Calculated properties

Within DFT (LDA), a Ge-for-Si substitution (GeSi) (site 7 of 10) in triclinic Sn2Si5 (P1) (1 in 20) (remark: doubtful: it includes the strain energy of another functional's geometry) is found to have a substitution energy E_sub of -0.02 eV. Within DFT-HSE06, Zr substituting for Cu in 2H-CuAlO2 (P63/mmc) (1 in 8) (remark: doubtful: it includes the strain energy of another functional's geometry) is found to have a substitution energy E_sub of 0.99 eV. A Sr-for-Ba substitution (SrBa) in rhombohedral Ba2PbB6O12 (R-3) (1 in 4) was studied in MACE-MPA-0+D3(BJ) (machine-learned potential), where its substitution energy E_sub equals 0.05 eV. A Pb-for-Ga substitution (PbGa) (4-fold site) in orthorhombic Y2Pt4Ga3Si (C222) (1 in 9) was studied in DFT-r2SCAN, where its substitution energy E_sub equals 2.36 eV. An Al-for-Sn substitution (AlSn) in trigonal NbSnS2Se2 (P-3m1) (1 in 4) was studied in optB88-vdW (remark: doubtful: it includes the strain energy of another functional's geometry), where its substitution energy E_sub equals -2.07 eV. A La-for-Sc substitution (LaSc) (next to 1 Co, 4 Rh, 6 Sc and 3 Zn) in rhombohedral Sc4Rh2CoZn (R-3m) (1 in 16) was studied in MS0 (remark: doubtful: it includes the strain energy of another functional's geometry), where its substitution energy E_sub equals 1.30 eV. An As-for-O substitution (AsO) in reidite (ZrSiO4) (I41/a) (1 in 16) was studied in DFT-HSE06, where its substitution energy E_sub equals 9.32 eV. A Cu-for-Os substitution (CuOs) in B2 OsSi (1 in 16) was studied in r2SCAN+SOC, where its substitution energy E_sub equals 2.02 eV. A S-for-N substitution (SN) (site 1 of 4) in orthorhombic TiNbW4N6 (Pmm2) (1 in 12) was studied in r2SCAN+SOC, where its substitution energy E_sub equals 2.33 eV. Within r2SCAN+D3(BJ), B substituting for C in CsC2O2 (C2/m) (1 in 16) is found to have a substitution energy E_sub of -0.49 eV. A Pt-for-Al substitution (PtAl) (next to 1 C and 3 N) in rhombohedral Al6C3N2 (R-3m) (1 in 24) was studied in r2SCAN+rVV10, where its substitution energy E_sub equals 5.91 eV. A Cd-for-Zn substitution (CdZn) (site 1 of 5) in monoclinic ordered Mg0.375Zn0.625Se0.5Te0.5 (Pm) (1 in 10) was studied in MACE-MPA-0 (machine-learned potential), where its substitution energy E_sub equals 0.11 eV. Se substituting for P (site 3 of 7) in Ga6Al2NP7 (R3m) (1 in 21) was studied in DFT-PBEsol (remark: doubtful: it relaxed to a cell whose proportions differ from the given one's by over 8%), where its substitution energy E_sub equals 0.32 eV. Pb substituting for Sb in Pt5SnSb (P4/mmm) (1 in 4) was studied in DFT-PBEsol, where its substitution energy E_sub equals 0.83 eV. Ti substituting for Y in YPtPdIn (P63mc) (1 in 8) was studied in DFT-r2SCAN, where its substitution energy E_sub equals 1.81 eV. Au substituting for Cu in AgCuF6 (R-3) (1 in 4) was studied in SCAN+rVV10 (remark: doubtful: it includes the strain energy of another functional's geometry), where its substitution energy E_sub equals -1.30 eV.